- Nb4TaB6 in Cmmm: r²SCAN computed band gap 0.0 eV
- SnRh in Pnma: r²SCAN computed band gap 0.0 eV
- Gd2BaO4 in Fd-3m: HSE06 computed band gap 4.5 eV
- PuHgLi2Cl8 in P2/m: HSE06 computed band gap 2.2 eV
- Fe4LuGe2 in P4_2/mnm: r²SCAN computed band gap 0.0 eV
- ULa3O7 in Cmcm: HSE06 computed band gap 3.7 eV
- TaCrGaC in P-3m1: r²SCAN computed band gap 0.0 eV
- Rb2ZrTiS5 in Cmc21: HSE06 computed band gap 2.6 eV
- RbH3S2O8 in P2_1/c: HSE06 computed band gap 7.7 eV
- YbLaSe3 in Cmcm: HSE06 computed band gap 1.1 eV
- C14H32CaN10O16 in P-1: HSE06 computed band gap 3.3 eV
- Zn5AuPd2 in I4/mmm: r²SCAN computed band gap 0.0 eV
- Pu3CaK4O12 in Im-3m: r2SCAN+U computed band gap 0.9 eV
- BeCaKF5 in C2/c: HSE06 computed band gap 9.1 eV
- Hf2S3 in R-3: HSE06 computed band gap 0.0 eV
- AlNiAg2F7 in Imma: HSE06 computed band gap 3.9 eV